{"compound": "LaCu2Sn3", "space_group": "P6/mmm", "system": "on the lattice of LaCu2Ga3", "method": "PBEsol", "remark": "without LO-TO splitting", "highest phonon wavenumber at q = 0 (without LO–TO splitting) [cm^-1]": 357}
{"compound": "AsGa2Sb", "space_group": "P3m1", "system": "ε_[11-20] = +1.2%, uniaxial", "method": "PBEsol", "average volume per atom [Å³/atom]": 25.7}
{"compound": "Ti2WZr", "space_group": "P4/mmm", "method": "HSE06", "remark": "doubtful: it includes the strain energy of another functional's geometry", "heat of formation [eV atom⁻¹]": 0.13}
{"compound": "Pd2Ti3Zr", "space_group": "Amm2", "method": "LDA", "N(E) within ~0.4 eV of E_F [states/eV per atom]": 0.824}
{"compound": "CSiTa2", "space_group": "Pmc21", "method": "PBEsol", "heat of formation [eV atom⁻¹]": -0.21}
{"compound": "C2Fe2La", "space_group": "I4/mmm", "system": "(001) in-plane biaxial strain of +1.5%", "method": "HSE06", "remark": "without LO-TO splitting", "highest phonon wavenumber at q = 0 (without LO–TO splitting) [cm^-1]": 602}
{"compound": "niobium diantimonide", "space_group": "Immm", "method": "HSE06", "computed energy gap [eV]": 0.00}
{"compound": "As3Ga2In3P2", "space_group": "R3m", "method": "r²SCAN", "heat of formation [eV atom⁻¹]": -0.38}
{"compound": "Al4Ir5Mo2Ru", "space_group": "I4/mmm", "system": "ε_[100] = -1.6%, uniaxial", "method": "r2SCAN+SOC", "N(E) within ~0.4 eV of E_F [states/eV per atom]": 0.295}
{"compound": "LaIn2BiTe4", "space_group": "P2/m", "method": "LDA", "bulk modulus [GPa]": 35}
{"compound": "LaNiAl3", "space_group": "I4mm", "method": "r2SCAN+rVV10", "N(E) within ~0.2 eV of E_F [states/eV per atom]": 0.533}
{"compound": "Mg2Zr2Cd", "space_group": "I4/mmm", "method": "optB86b-vdW", "N(E) within ~0.2 eV of E_F [states/eV per atom]": 0.923}
{"compound": "BaSrBi2S5", "space_group": "Cm", "system": "+2.4% shear strain between [100] and [010]", "method": "PBEsol", "remark": "without LO-TO splitting", "highest phonon wavenumber at q = 0 (without LO–TO splitting) [cm^-1]": 271}
{"compound": "B2NP", "space_group": "I-42d", "method": "r²SCAN", "computed energy gap [eV]": 2.71}
{"compound": "B2 InPd", "method": "LAK", "average volume per atom [Å³/atom]": 18.8}
{"compound": "manganese germanium nitride", "space_group": "P63/mmc", "method": "PET-OMat-S (machine-learned potential)", "lowest Γ-point phonon frequency excluding acoustic modes (imaginary reported as negative) [cm^-1]": 71.94}
{"compound": "Mg2Pd3Sb", "space_group": "P-3m1", "system": "(0001) in-plane biaxial strain of -2.4%", "method": "HSEsol", "computed energy gap [eV]": 0.00}
{"compound": "Ge3Se2Sn3Te4", "space_group": "Cm", "system": "external pressure of 1.5 GPa", "method": "PBE0", "computed E_g (direct) [eV]": 0.953}
{"compound": "NbRh", "space_group": "P2/m", "system": "external pressure of 3 GPa", "method": "PET-OMat-S (machine-learned potential)", "remark": "without LO-TO splitting", "highest phonon wavenumber at q = 0 (without LO–TO splitting) [cm^-1]": 212}
{"compound": "InTi", "space_group": "Pmma", "method": "optB88-vdW", "average volume per atom [Å³/atom]": 19.3}
{"compound": "TaCu", "space_group": "Pmmn", "method": "r²SCAN", "electron-phonon interaction constant lambda": 0.387, "mean free path l_e of conduction electrons at 300 K [nm]": 7.719}
{"compound": "Al2Co", "space_group": "I4/mmm", "method": "LDA", "second-order elastic constant C13 [GPa]": 125.7, "second-order elastic constant C33 [GPa]": 222.7, "second-order elastic constant C44 [GPa]": 154.4, "Poisson's ratio ν_H in the Hill approximation": 0.300}
{"compound": "HfReSn2S8", "space_group": "C2/m", "method": "PBEsol", "lowest Γ-point phonon frequency excluding acoustic modes (imaginary reported as negative) [cm^-1]": 17.93}
{"compound": "Au2GaMn", "space_group": "Fm-3m", "method": "HSEsol", "average volume per atom [Å³/atom]": 16.2}